{"compound": "amorphous-phase InGaZnO4", "system": "Ga atom (bonded to 5 O; 2.51 Å from the defect) at an O vacancy holding two H (charge +2; as one H on metal and a hydroxyl; the missing O was bonded to 2 In and 1 Zn; nearest metals In at 2.0 Å, In at 2.3 Å, Zn at 2.7 Å, Ga at 3.4 Å and Ga at 3.6 Å)", "method": "r²SCAN", "remark": "not checked against measurements; a learned potential made the glass; the structure isn't a minimum in HSE06; without the cell's charged background, about 0.2 eV higher per unit of positive charge; with the core hole its sign may differ", "Ga 1s binding energy shift in the initial-state approximation, relative to the Ga mean in the pristine film [eV]": 0.07, "initial-state Ga 1s core-level binding energy shift relative to the same atom in the defect-free structure [eV]": 0.33}